Computed values

compound; symmetry; system; functional; remark; result
gaseous MoCl5(SMe); -; name: pentachloro(methanethiolato)molybdenum; ωB97M-V//ωB97X-D3(BJ); -; "Mo 4d share of the extra electron's orbital in the relaxed anion 62 %; Cl 3p share of the extra electron's orbital in the relaxed anion 32 %; root-mean-square radius of the extra electron's orbital in the relaxed anion 1.8 Å"
CH₃NH₂(a) → CH₃NH(a) + H(a) on IrAl(110)-Al/Ir; -; -; RPBE//rev-vdW-DF2; -; "activation barrier from the adsorbed reactant 1.03 eV; energy of the transition state relative to the gas-phase reactant 0.51 eV"
4H-SiC (P63mc) with Al on 1.56% of the Si sites (7.6×10²⁰ cm⁻³); -; periodic array of neutral dopants, site beside 4 C (hexagonal), at the undoped r2SCAN lattice, site symmetry 3m, no spin-orbit coupling; LAK on r²SCAN geometries; "the same calculation in HSE06 missed its lab check; another form is close in energy, and other methods may prefer it"; computed change in the band gap on doping (between the host-like band edges) -0.029 eV
scandium at a Σ5 coincidence-site-lattice symmetric tilt boundary in fcc Cu, (210) plane and [001] tilt axis; -; 1.17 solute atoms/nm²; r²SCAN; this method missed its lab check; segregation energy from its most stable site in bulk Cu (negative if bound) (most stable site) -0.89 eV
polar orthorhombic (Pca21) HfO2; -; (001) film at -2% biaxial strain, uniform polarization reversal through the tetragonal structure; r²SCAN+rVV10; "this method missed its lab check; real films switch at far lower fields"; "intrinsic coercive field from the path's steepest slope (forward) 20.9 MV/cm; intrinsic coercive field from the path's steepest slope (backward) 21.0 MV/cm"
monoclinic (P21/c) ZrO2 with Co on 9.38% of the cation sites and compensating vacancies on 4.69% of the O sites; -; stress-free, one quasi-random Zr29Co3O61 cell; LDA; not checked against measurements; computed band gap (counting any defect levels) 0.29 eV
In(NH₂) + NH₂ dissociation channel of the isolated In(NH₂)₂ molecule; -; -; ωB97M-V//ωB97X-D3(BJ); not checked against measurements; bond dissociation energy at 0 K 1.21 eV
unmodified WO₃(001) in the monoclinic phase; -; ordered monolayer of the carboxylic acid C13H26O2 (R-COOH → RCOO* + H*, R = dodecyl, H* on a surface anion), packing density 3.69 molecules/nm², 2 per supercell; r²SCAN+rVV10 on rev-vdW-DF2 geometries; "this kind of calculation missed its lab check; such changes were mostly too negative; protons moved, so the layer isn't quite the equation's product"; change in work function on coating (the step in the vacuum level, with no band bending) -1.96 eV
reaction 1/2 [RuCl4]2(g) + 2 [AlH(CH3)2]2(g) → Ru(s) + 4 Al(CH3)2Cl(g) + 2 H2(g); -; -; rev-vdW-DF2; this method missed its lab check, putting depositions too far uphill; "electronic reaction energy -4.87 eV; reaction free energy with each gas at 1 bar (200 °C) -7.55 eV; reaction free energy with each gas at 1 bar (300 °C) -8.07 eV; reaction free energy with each gas at 1 bar (400 °C) -8.59 eV"
diamond cubic Si; Fd3̄m; point defect Yᵢ, spin state with total moment 1 μB for defect charge +2 and 2 μB for defect charge +1; HSE; the spin is unsure; "transition level above valence band (+2/+1) 0.61 eV; transition level below conduction band (+2/+1) 0.53 eV"
HCOOH* → CHOH* + O* on Cp-precovered Mo(110) (2.3 Cp/nm²); -; slab cell with a surface area of 1.75 nm²; harmonic transition-state theory on RPBE//rev-vdW-DF2; "the barrier may be too high, as the path starts above the reactants' lowest state; any barrier to entering the layer is left out"; log10 of the reaction probability per collision from the gas (300 °C, if the layer doesn't block it) -4.9
a free-standing (101) film of 7 cation layers cut from rutile (P42/mnm) TiO2; -; bare; one-shot HSE06 on r²SCAN+rVV10 orbitals and geometries; "not checked against measurements; these methods wrongly put other TiO2 phases below rutile"; energy relative to the bulk rutile (P42/mnm) phase 252.5 meV per cation
amorphous In-Ga-O with In:Ga = 1:2; -; "In atom (neighbours O at 2.07, 2.11, 2.13 and 2.24 Å; nearest metal Ga at 2.81 Å; 2.77 Å from the defect) with the most spin in its sphere at an O vacancy holding one H (charge 0; as H on metal; the missing O was bonded to 3 In and 1 Ga; nearest metals Ga at 1.8 Å, In at 2.2 Å, In at 2.4 Å, In at 2.8 Å and Ga at 3.0 Å)"; r²SCAN; "not checked against measurements; a learned potential made the glass; this method's Ga and In couplings were 30 to 70% too small in two measured radicals; the isotropic part lacks core polarization; this form is never the stable one in HSE06"; "isotropic ¹¹⁵In hyperfine coupling 2530 MHz; principal ¹¹⁵In hyperfine value (smallest in size) 2458 MHz; principal ¹¹⁵In hyperfine value (middle in size) 2464 MHz; principal ¹¹⁵In hyperfine value (largest in size) 2669 MHz"
aqueous-phase reaction between H₂O and Si(OH)₃(OHfF₃) forming Si(OH)₄ and HfF₃(OH); -; undissociated solutes at 1 mol L⁻¹ in pure water, no explicit solvent molecules; PBE0-D3(BJ)/SMD//B3LYP-D4; checked against only a few measurements; Gibbs energy of reaction at 25 °C 5.1 kJ/mol
Al-doped polar orthorhombic HfO₂ (Pca2₁) with Al on 6.25% of cation sites and charge-compensating vacancies on 1.56% of O sites; -; (001) film, 0% biaxial strain, one Hf₃₀Al₂O₆₃ SQS; LDA; not checked against measurements; "mean static permittivity (at fixed strain) 23.0; static permittivity normal to the film (at fixed strain) 25.6; mean optical permittivity 5.05; static permittivity along the long axis a (at fixed strain) 19.6; static permittivity along b (at fixed strain) 23.7; static permittivity along the polar axis c (at fixed strain) 25.6"
trigonal Te; P3₁21; point defect Moᵢ; DD-RSH-CAM; "an unsure finite-size correction; a lower state may be missing; spin-orbit coupling matters here, and is left out; less sure for a partly filled d or f shell; a charge may not be stable; this method missed its lab check"; "transition level above valence band (+2/+1) 0.16 eV; transition level below conduction band (+2/+1) 0.29 eV; transition level above valence band (+1/0) 0.30 eV; transition level below conduction band (+1/0) 0.14 eV"
amorphous In-Zn oxide (In:Zn = 1:3); -; "O atom (bonded to 3 Zn; 3.41 Å from the defect) at an O vacancy (charge 0; the missing O was bonded to 1 In and 3 Zn; nearest metals Zn at 1.7 Å, In at 1.9 Å, Zn at 1.9 Å, Zn at 2.2 Å and Zn at 3.0 Å)"; HSE06 on r²SCAN geometries; "such values missed their lab check; a learned potential made the glass; it may ionize in a larger cell"; quadrupole coupling C_Q of ¹⁷O 4.52 MHz
δ-Pd₂Al₃; -; -; LAK; not checked against measurements; "product ρλ of resistivity and mean free path (constant mean free path, along a) 13.1 ×10⁻¹⁶ Ω m²; product ρλ of resistivity and mean free path (constant mean free path, along c) 20.1 ×10⁻¹⁶ Ω m²; product ρλ of resistivity and mean free path (constant mean free path, averaged over directions) 14.9 ×10⁻¹⁶ Ω m²"
Si dangling bond with two Si and one O back bonds near the interface of Si(001) with a HfO₂/SiO₂ stack; -; 0.5 Å into the Si from interface 4, the lower (001) face of Si against SiO2, total charge 0, reaction: Si-H + H2O → Si-OH + H2; r²SCAN+rVV10 + transition-state theory with a kT/h prefactor; "one path at one site in one model; more than one step, with one saddle converged; the products have a lower arrangement; not checked against measurements"; "log10 of the zero-point-corrected reverse rate per second (at 125 °C) -4.5; log10 of the zero-point-corrected reverse rate per second (at 400 °C) 2.9"
amorphous SiO₂ surface with an OH density of 4.1 nm⁻²; -; "HfCl4 adsorbed on a full inhibitor layer of (dimethylamino)trimethylsilane (bound by SiMe3(NMe2) + H* → SiC3H9* + C2H7N; 2.8 per nm²), in-plane cell area 1.45 nm²"; transition-state theory on optB88-vdW//r²SCAN+rVV10; "not checked against measurements; one patch of a glass that a learned potential made; the slab has a lower form; with estimated vibrations"; "Arrhenius activation energy of molecular desorption (250 °C) 0.54 eV; log10 of the rate constant of molecular desorption in s⁻¹ (150 °C) 10.0; log10 of the rate constant of molecular desorption in s⁻¹ (250 °C) 11.3; log10 of the rate constant of molecular desorption in s⁻¹ (350 °C) 12.1"
amorphous In-Ga-Zn oxide (In:Ga:Zn = 4:2:3); -; "In atom (neighbours O at 2.12, 2.22, 2.23, 2.24 and 2.60 Å; H at 1.87 Å; nearest metal Zn at 3.36 Å; 1.87 Å from the defect) at interstitial H (charge -1; as H on metal; nearest metals In at 1.9 Å, In at 1.9 Å, Zn at 3.5 Å, Zn at 3.5 Å and In at 3.6 Å)"; r²SCAN ΔSCF; "not checked against measurements; a learned potential made the glass; usually not the lowest form at this charge; includes a lasting rearrangement of the glass; without the cell's charged background, about 0.2 eV higher per unit of positive charge"; core-level In 3d binding-energy shift (relative to its element's mean in the defect-free film) 0.23 eV
L21 ScPt₂Sn; -; DFT-r2SCAN optimised crystal structure; HSE; the lattice has imaginary phonons at 295 K in one or more functionals; mean Fermi velocity 8.17 ×10⁵ m/s
polar orthorhombic (Pca21) Hf0.5Zr0.5O2 with Gd on 6.25% of the cation sites and compensating vacancies on 1.56% of the O sites; -; clamped to the polar phase's (111) plane at +3% biaxial strain, in its own lowest orientation, one quasi-random Hf15Zr15Gd2O63 cell; LDA; not checked against measurements; energy relative to the polar Pca21 film 0.0 meV per formula unit
isolated neutral Sc–Hg diatomic system; -; most stable electronic state found; scalar-relativistic r²SCAN; -; "highest occupied orbital energy (0.7 Å apart) -3.85 eV; highest occupied orbital energy (0.8 Å apart) -2.97 eV; highest occupied orbital energy (0.9 Å apart) -2.55 eV; highest occupied orbital energy (1 Å apart) -2.60 eV; highest occupied orbital energy (1.1 Å apart) -2.84 eV; highest occupied orbital energy (1.2 Å apart) -3.09 eV"